{"compound": "TiC", "space_group": "Fm-3m", "system": "Rh migration by the interstitial mechanism", "method": "r2SCAN", "q_Bader(Rh) at the transition state [e]": -0.13, "Rh magnetic moment at the saddle point [μ_B]": 0, "V_rel (saddle point) [Å³]": 22.7, "shortest Rh-C interatomic distance at the saddle point [angstrom]": 1.84, "shortest Rh-Ti interatomic distance at the saddle point [angstrom]": 2.23}
{"compound": "clean Rh(111)", "system": "surface Rh atom (bonded to H and 9 Rh, and to Cl of the adsorbate; 0.1 Å above the adsorbate-free surface's top heavy atom) beside the adsorbed product of the step SiH2Cl* → SiH2* + Cl* (earlier: SiH2Cl2 dissociates at its bond to Cl), surface concentration Γ = 1.01 nm⁻²", "method": "r²SCAN on r²SCAN+rVV10 geometries", "remark": "the product may have lower forms", "Q_Bader of Rh (ground state) [e]": 0.11, "Rh Bader charge (core-hole state, incl. hole charge) [e]": -0.02}